Simulation summary

Within DFT (r2SCAN), TaSi4C3Ge2 (Cm) is found to have a mean distance from the Ta site to its 2 nearest neighbours of 2.097 Å.